Calculated properties

HSE06 run on TaPtGa (F4̄3m, cubic), germanium replacing gallium (remark: further charges may be stable) finished: ε(+1/0) − Ev = 1.63 eV, Ec − ε(+1/0) = 0.00 eV
r²SCAN+rVV10 with HSE06 band edges run on Bi₃SbTe₆ (R3̄m, rhombohedral), nitrogen replacing tellurium, Wyck. 6c, x/a = 0, y/b = 0, z/c = 0.21 finished: ε(0/-1) − Ev = 0.00 eV, Ec − ε(0/-1) = 0.71 eV
r²SCAN+rVV10 with HSE06 band edges run on CdZnTe₂ (R3m, rhombohedral), tellurium-on-cadmium antisite finished: ε(+2/+1) − Ev = 0.14 eV, Ec − ε(+2/+1) = 1.55 eV, ε(+1/0) − Ev = 0.55 eV, Ec − ε(+1/0) = 1.14 eV, ε(0/-1) − Ev = 1.11 eV, Ec − ε(0/-1) = 0.57 eV
HSE06 run on InGa₇As₈ (F4̄3m, cubic), tin replacing indium (remark: further charges may be stable) finished: ε(+1/0) − Ev = 1.05 eV, Ec − ε(+1/0) = 0.00 eV